Calculated properties

Crystal, Symmetry, Theory, Result
TiTa2Te4, C2/m, r2SCAN meta-GGA, E_form -0.52 eV per atom
Ba3FeB3O9, R-3, r2SCAN+U shifted to the HSE06 gap, static refractive index n(0) 1.82; clamped-ion dielectric permittivity ε(∞) 3.33; refractive index at 589 nm 1.86; optical anisotropy Δn in the long-wavelength limit 0.025; Δn(589 nm) 0.032; Abbe number 32
Rh2LaAsP, P4/nmm, r2SCAN meta-GGA, shear modulus 69.4 GPa; modulus of elasticity in tension 181 GPa; Poisson's ratio σ 0.30; crystal density 8.40 g/cc; K 151 GPa; universal anisotropy 0.07
CeHCl2, P63/mmc, r2SCAN+rVV10, average Bader volume of Ce 18.8 Å^3; average Bader volume of H 7.8 Å^3; average Bader volume of Cl 30.3 Å^3